MoTiN2 (P-6m2, hexagonal)
functional: DFT (PBEsol)
enthalpy of formation: -1.16 eV atom⁻¹

WHfC (P3m1, trigonal)
functional: PET-OMat-S (machine-learned potential)
bulk modulus B: 219 GPa